Computed values

Q: What does evGW@r2SCAN give for CuAlSTe (space group No. 9) (+3% biaxial strain in the (001) plane)?
A: The calculated band gap is 2.12 eV.

Task: estimate the DFT-LDA result for In2GaAlP3Bi (space group Cm) (remark: doubtful: it includes the strain energy of another functional's geometry).
Answer: formation energy -0.16 eV/atom

Q: What does r2SCAN meta-GGA give for Sr₂HfS₄ (space group No. 55)?
A: The hole mass (harmonic mean over directions) is 0.643 m_e.

Q: What does AM05 give for TiCoAl (space group No. 107)?
A: The resistivity times mean free path, ρλ (in the basal plane) is 11.95 10⁻¹⁶ Ω m² and the resistivity times mean free path, ρλ (along c) is 12.71 10⁻¹⁶ Ω m².

Q: What does r2SCAN meta-GGA give for TaWRu₆ (space group No. 123)?
A: The resistivity from phonons at 300 K (in the basal plane) is 12.84 μΩ cm, the resistivity from phonons at 300 K (along c) is 15.13 μΩ cm, the electron-phonon coupling constant λ is 0.716 and the electrons' mean free path at 300 K is 5.854 nm.

Q: What does HSE06 hybrid DFT give for SrAg2Y (space group Fm-3m)?
A: The formation energy is -0.19 eV/atom.

Task: estimate the EV93 result for LaZrTaO6 (space group P42nm).
Answer: hole mass (harmonic mean over directions) 4.190 m_e

Q: What does r2SCAN+SOC give for BaAgSn (space group No. 129)?
A: The formation energy is -0.51 eV/atom.

Task: estimate the GW (G₀W₀@r2SCAN) result for K₃GeSe₃ (space group No. 12).
Answer: calculated band gap 3.73 eV

Q: What does DFT (PBEsol) give for SrMgCu₂Zn₂ (space group No. 164)?
A: The volume is 18.9 Å³/atom.

Q: What does DFT (PBEsol) give for hcp Au (space group No. 194)?
A: The density of states within about 0.4 eV of the Fermi level is 0.323 states/eV per atom.

Task: estimate the vdW-DF2 result for ordered Ge₀.₅Si₀.₅O₂ (space group No. 65) (-0.8% biaxial strain in the (010) plane).
Answer: volume 9.1 Å³/atom